First-principles data

[PBEsol] RbGaO2 (space group I-42d): cell volume per atom = 16 Å³/atom
[HISS] tetragonal CrMnAl (space group I4mm): cell volume per atom = 12 Å³/atom